Calculations on cubic ordered Sr$_{0.5}$Ca$_{3.5}$Pd [#225] with r²SCAN yield a formation energy of -0.3 eV/atom.

Calculations on monoclinic WTeO$_5$ [#13] with HSE06 yield a computed least direct gap of 3.85 eV.

With r²SCAN, from the optical spectrum, we obtain for tetragonal CaNiGe [#129] a plasma energy of the free electrons of 4.20 eV.

Calculations on rhombohedral Li$_2$HfCl$_6$ (lithium hafnium chloride) [#148] with HSE06 yield a computed least direct gap of 5.63 eV.

Calculations on orthorhombic CsKCuI$_3$ [#63] (no spin) with r²SCAN+rVV10 yield a volume of 40 Å³/atom.

Calculations on trigonal Ba$_3$Ti$_3$O$_6$(BO$_3$)$_2$ [#157] with an independent-particle absorption spectrum (r²SCAN, shifted to HSE06's gap) yield a birefringence at 589 nm of 0.102, a refractive index at 589 nm of 2.06 and a computed height of the onset of absorption above the band gap of 0.45 eV.

Calculations on triclinic AgSb$_5$S$_8$ [#2] with r²SCAN+rVV10 yield a net magnetic moment of 0.0 μB/atom.

With r²SCAN, we obtain for zinc-blende indium(III) phosphide [#216] a computed band gap of 1.0 eV. Measurements on it find a band gap of 1.41 eV (direct).